Computed values

crystal & system & theory & remark & E$_{B}$(Zr 3d5/2) (adsorbate-free surface E$_{vac}$ = 0, calibrated to one experimental line) [eV] \\
\hline
hydroxyl-covered monoclinic ZrO$_{2}$($\bar{1}$11) with a bridging OH density of 4.5 × 10¹⁴ cm⁻² & surface Zr atom (bonded to 7 O, and to Cl of the adsorbate; 1.1 Å below the adsorbate-free surface's top heavy atom) beside reacted Si(nPr)Cl3 (split into C3H7Cl2Si (on O and Zr) and Cl (on Zr)), adsorbate coverage of 0.75 per nm² & HSE06 ΔSCF on r²SCAN+rVV10 geometries & its lab check passed, but had no case like this; its calibration, in a metal, may not carry over; other products may be lower; less sure for a transition metal in a compound & 186.44 \\